DFT results

crystal	space group	system	theory	remark	result
Rh	Fm-3m	free-standing 1.76 nm thick (111) film, 8 atomic layers	PBEsol on rescaled r2SCAN geometries	not checked against measurements; the relaxation wasn't fully converged	energy per atom relative to the bulk crystal at 0 K 0.232 eV/atom; effective surface energy γ_eff at 0 K (excess energy per nominal area) 2.41 J/m^2
gas-phase reaction Y(tBu)3 → YH(tBu)2 + Me2C=CH2	-	-	CCSD(T)//PBE0-D3(BJ)	not checked against measurements; the saddle lies below the separated products	single-step enthalpy barrier at 298 K 53.3 kJ/mol
amorphous Al2O3 surface with an OH density of 7.2 nm⁻²	-	reaction GeH4 → GeH3* + H* (with the H going to the surface's O), 1.11 nm² cell	HSE06-D3(BJ)//r2SCAN+rVV10	not checked against measurements; one patch of a glass that a learned potential made; the slab has a lower form	reaction energy from the separated reactants to the adsorbed products, with the surface annealed 0.05 eV
a (110) superlattice of perovskite SrTiO3 and BaZrO3	-	2 and 2 cation planes in turn, stress-free, space group P2	HSE06 on r2SCAN+rVV10 geometries	not checked against measurements; its symmetry isn't settled	calculated energy band gap 3.95 eV
Si(100)-(2×1), with one H on each dimer atom	-	C atom (in C2HF3O2; bonded to 3 F and C) of reacted CF3COOH (inserted into a surface Si-Si bond), coverage 0.85 per nm²	r2SCAN ΔSCF on r2SCAN+rVV10 geometries	other products may be lower; less sure, as electrons probably drifted into a level that the hole pulls down	C 1s BE (vs. E_vac of the adsorbate-free surface, one-point calibration to experiment) 296.79 eV
otherwise clean mixed-dimer InP(001)-(2×4) surface	-	reaction Cl* → Cl(g) (desorption of a radical) at a surface In atom, a neighbouring P bears nothing, 2.77 nm² cell	HSE06-D3(BJ)//r2SCAN+rVV10	not checked against measurements	desorption energy (E_des) 2.70 eV
monoclinic gallium oxide	-	Mo(Ga) center, in its lowest form at each charge	hybrid DFT (HSE06)	not checked against measurements	ΔV_rel (q = +2, EF = EV) 4.2 Å3; Ω_rel for q = +2 with EF at the conduction-band minimum 19.1 Å3
cell of 16 MgO formula units in the NaCl structure with 2 Be substituting for Mg	-	one quasi-random cell, (001) film at -1% biaxial strain, space group P1, pseudocubic axes a ≤ b, single domain at 0 K and fixed strain	DFT (LDA)	not checked against measurements; r2SCAN+rVV10 misses the rise in permittivity seen in real (Be,Mg)O films	cross-plane relative permittivity εr from the D–E chord between ±1 MV/cm 10.4; induced polarization along the film normal at E = 1 MV/cm 0.83 μC cm⁻²; volumetric energy storage density (ESD) at 1 MV/cm applied across the film thickness 0.41 J/cm³